DFT results

We ran HSE06+D3(BJ) on the point defect Sb_Sn (next to 6 Se) in Sn₂TaSSe₅ (No. 156) (1 in 8) and found that its electronic DOS in a window of about ±0.4 eV centered on the Fermi energy is 0.237 states/eV per atom.
We ran DFT (r2SCAN) on W substituting for Nb (site 2 of 2) in Zr3TaNb2N6 (P3m1) (1 in 8) and found that its electronic DOS in a window of about ±0.4 eV centered on the Fermi energy is 0.313 states/eV per atom.
When SnAg₃Ba (No. 107) is calculated with r2SCAN+D3(BJ), the electronic DOS in a window of about ±0.4 eV centered on the Fermi energy is 0.396 states/eV per atom.
When Zn₃Au₂Y₃ (No. 63) is calculated with TASK, the electronic DOS in a window of about ±0.4 eV centered on the Fermi energy is 0.626 states/eV per atom.
We ran hybrid DFT (HSE06) on AlZn₃La₂Ge₄ (No. 115) (remark: doubtful) and found that its electronic DOS in a window of about ±0.4 eV centered on the Fermi energy is 0.292 states/eV per atom.
When the point defect As_Se in Cu₂BeGeSe₄ (No. 121) (1 in 16) is calculated with PBEsol+D3(BJ), the electronic DOS in a window of about ±0.4 eV centered on the Fermi energy is 0.266 states/eV per atom.
When AuSr₂Sb (No. 123) is calculated with SOGGA, the electronic DOS in a window of about ±0.4 eV centered on the Fermi energy is 0.331 states/eV per atom.
We ran r2SCAN+rVV10 on the neutral point defect Cu_Al in Al₃Cu₂Ba (No. 191) (36-atom cell) and found that its electronic DOS in a window of about ±0.4 eV centered on the Fermi energy is 0.381 states/eV per atom.
We ran DFT (r2SCAN) on the point defect Ga_Sn (site 2 of 4) in Sn₄Si₃Ge₅ (No. 8) (6.25% Ga) and found that its electronic DOS in a window of about ±0.4 eV centered on the Fermi energy is 0.093 states/eV per atom.
When the point defect Ca_Ti in ordered Zr₀.₅Ti₀.₅Te₂ (No. 10) (1 in 4) is calculated with DFT (LDA), the electronic DOS in a window of about ±0.4 eV centered on the Fermi energy is 0.355 states/eV per atom.
We ran optB88-vdW on BaPtZn (P63/mmc) and found that its electronic DOS in a window of about ±0.4 eV centered on the Fermi energy is 0.436 states/eV per atom.
We ran LAK on ordered Ag₂Te₀.₅SeS₁.₅ (No. 12) and found that its electronic DOS in a window of about ±0.4 eV centered on the Fermi energy is 0.525 states/eV per atom.
When the neutral point defect V_Ga (next to 5 Ga) in Ga₆CuSr (No. 123) (32-atom cell) is calculated with hybrid DFT (HSE06), the electronic DOS in a window of about ±0.4 eV centered on the Fermi energy is 0.239 states/eV per atom.
When the neutral point defect V_Zr in AlRuZr (No. 157) (27-atom cell) is calculated with DFT-PBEsol, the electronic DOS in a window of about ±0.4 eV centered on the Fermi energy is 0.666 states/eV per atom.
We ran DFT-PBEsol on the neutral point defect V_Ca in Zn₄MgCa₂Ge₃ (No. 115) (30-atom cell) and found that its electronic DOS in a window of about ±0.4 eV centered on the Fermi energy is 0.256 states/eV per atom.
We ran hybrid DFT (HSE06) on the point defect Ga_Co in Co₃FeMg₂ (No. 166) (1 in 12) and found that its electronic DOS in a window of about ±0.4 eV centered on the Fermi energy is 0.272 states/eV per atom, its spin polarization near the Fermi level is -1.20 % and its maximum spin magnetic moment on a single atom is 3.358 μ_B.